Task: estimate the r²SCAN ΔSCF on r²SCAN+rVV10 geometries result for a surface Ti atom (bonded to 5 N, and to O of the adsorbate; 0.1 Å below the adsorbate-free surface's top heavy atom; one of 2 alike) beside the adsorbed product of the step Ru(dmbd)(CO)3 → Ru(dmbd)(CO)2* + CO* (dmbd = 2,3-dimethylbutadiene) on clean TiN(100) slab (areal coverage of 0.86 per square nanometer) (remark: its lab check passed, but had no case like this; its calibration, in a metal, may not carry over; the product may have lower forms).
Answer: Ti 2p3/2 binding energy (referenced to the Fermi level, calibrated to one measured line) 454.93 eV

Task: estimate the r²SCAN ΔSCF on r²SCAN+rVV10 geometries result for a surface Ti atom (bonded to 5 Si, and to Cl of the adsorbate; 0.1 Å above the adsorbate-free surface's top heavy atom) beside reacted HCl (split into Cl (on Ti) and H (on Si and Ti)) on clean C54 TiSi$_{2}$(001) surface (areal coverage of 0.64 per square nanometer) (remark: its lab check passed, but had no case like this; the thin slab distorts; the surface is metastable, as it has a lower form; includes a rearrangement of the slab; its calibration, in a metal, may not carry over; other products may be lower).
Answer: Ti 2p3/2 binding energy (referenced to the Fermi level, calibrated to one measured line) 454.21 eV